intermetallic SrCa3Pt in Pm-3m | HSE06 | near-Fermi-level density of states (DOS, window half-width ≈ 0.4 eV) 0.561 states/eV per atom
Mg5Zn3 in C2/m, Sn substituting for Zn (next to 8 Mg and 4 Zn), 1 in 12 | r²SCAN | near-Fermi-level density of states (DOS, window half-width ≈ 0.4 eV) 0.319 states/eV per atom
intermetallic Zr10Ga3Bi3 in P-62m | vdW-DF | near-Fermi-level density of states (DOS, window half-width ≈ 0.4 eV) 0.665 states/eV per atom
niobium tungsten selenide Nb4WSe10 in Cm, neutral V_Se (site 6 of 10), 45-atom supercell | rev-vdW-DF2 | near-Fermi-level density of states (DOS, window half-width ≈ 0.4 eV) 0.605 states/eV per atom
Ti2SiSb3 in P-4m2, Bi substituting for Sb (9-fold site), 1 in 12 | r2SCAN+rVV10 | near-Fermi-level density of states (DOS, window half-width ≈ 0.4 eV) 0.382 states/eV per atom
MoAl5 in P6322, Nb substituting for Al (site 2 of 3), 1 in 40 | r²SCAN | near-Fermi-level density of states (DOS, window half-width ≈ 0.4 eV) 0.234 states/eV per atom
beta-CoGa, Ca_Co, 1-in-16 replacement | r²SCAN (remark: doubtful) | near-Fermi-level density of states (DOS, window half-width ≈ 0.4 eV) 0.466 states/eV per atom | spin polarisation in the vicinity of the Fermi level 4.98 % | total spin magnetic moment of the cell 6.256 μ_B | highest spin magnetic moment among all atomic sites 1.106 μ_B
palladium gold telluride Pd3AuTe8 in C2/m | HISS | near-Fermi-level density of states (DOS, window half-width ≈ 0.4 eV) 0.401 states/eV per atom